SnZnSSe [R3m]
functional: vdW-DF-cx
hole effective mass mh* harmonically averaged over directions: 0.552 m0

hexagonal AlBNSb [P-6m2]
functional: PBE+D3
second-order elastic constant C44: 5.81 GPa
isotropic Poisson ratio (VRH): 0.292

rhombohedral C2CrTi [R-3m]
functional: SevenNet-0 (machine-learned potential)
bulk modulus B0: 269 GPa

triclinic GeN8Si2SnZn4 [P1], -2% strain applied along the [100] axis
functional: DFT-LDA
calculated Eg^dir: 2.143 eV

rhombohedral ordered NiGe0.25Si0.75 [R3]
functional: MACE-MPA-0 (machine-learned potential)
bulk modulus B0: 174 GPa

trigonal Si5Sn [P3m1]
functional: GGA-PBEsol
ΔHf: 0.11 eV per atom

orthorhombic ordered Zr0.375Ti0.625Si [Pmm2]
functional: r²SCAN
V/N: 16.0 Å³/atom

monoclinic AgAlO8Te2 [P2/c], cell parameters taken from AgAlW2O8
functional: GGA-PBEsol
average DOS within approximately ±0.4 eV of the Fermi level: 0.205 states/eV per atom

tetragonal CuO4Sn3 [P4mm], -0.8% isotropic strain within the (001) plane
functional: r2SCAN+D3(BJ)
unit-cell edge length a: 3.772 angstrom
cell parameter along the c axis: 9.101 angstrom
crystal density: 6.201 g cm⁻³
⟨dNN⟩: 2.105 angstrom
shortest Sn–neighbor distance in the first coordination shell: 2.203 angstrom
distance from Sn to its farthest first-shell neighbor: 2.222 angstrom

hexagonal zinc germanium dinitride [P-6m2]
functional: GGA-PBE
average DOS within approximately ±0.2 eV of the Fermi level: 0.214 states/eV per atom
average band velocity magnitude at EF: 3.169 10⁵ m/s

tetragonal BGeLiO4 [I-4], applied [110]–[001] shear of +4.5%
functional: GGA-PBEsol
ΔE vs. the undeformed cell: 4.518 meV atom⁻¹
tangential stress: 3.165 GPa

SiGe [P3m1], at 1 GPa
functional: GFN1-xTB (tight binding)
V/N: 22.8 Å³/atom

Tl2AgTiF6 [Fm-3m], +1.5% biaxial strain in the (001) plane
functional: GGA-PBE
calculated bandgap energy: 0.00 eV

orthorhombic Ga2Nb3Zr3 [Pmm2], cell parameters taken from Ta3Nb3Ga2
functional: GGA-PBEsol
average DOS within approximately ±0.2 eV of the Fermi level: 1.181 states/eV per atom

tetragonal perovskite potassium niobium oxide, -2.25% strain applied along the [110] axis
functional: GGA-PBEsol
remark: doubtful
electron effective mass: 0.39 m0

NbS4W, two-dimensional crystal
functional: PW91+SOC
workfunction: 5.92 eV